## NaYIn2Br6 (No. 146)
DFT-r2SCAN results
shear modulus (Hill average): 5.22 GPa
Young's modulus (Hill average): 14.10 GPa
elastic constant C11: 26.27 GPa
elastic constant C12: 18.45 GPa
elastic constant C13: 11.22 GPa

## Ba2Zn2Se3S (No. 1)
PET-OMat-S+D3(BJ) (machine-learned potential) results
shear modulus (Hill average): 12.84 GPa
Young's modulus (Hill average): 33.07 GPa
highest zone-centre vibration of the computed cell: 276.6 cm⁻¹
energy relative to the Pm order: 1.987 meV/atom
Poisson's ratio (Hill average): 0.287
longitudinal speed of sound in a polycrystal: 3.235 km/s

## V2Nb2O7 (No. 12)
PET-OMat-S (machine-learned potential) results
shear modulus (Hill average): 33.77 GPa
Young's modulus (Hill average): 90.42 GPa
Poisson's ratio (Hill average): 0.339
longitudinal speed of sound in a polycrystal: 5.800 km/s
transverse speed of sound in a polycrystal: 2.864 km/s
elastic Debye temperature: 391.2 K

## Ag2CdSnSSe3 (No. 39)
PET-OMAD-S (machine-learned potential) results
shear modulus (Hill average): 12.36 GPa
Young's modulus (Hill average): 34.32 GPa
highest zone-centre vibration of the computed cell: 320.9 cm⁻¹
energy relative to the Cm order: 32.56 meV/atom
Poisson's ratio (Hill average): 0.388
longitudinal speed of sound in a polycrystal: 3.464 km/s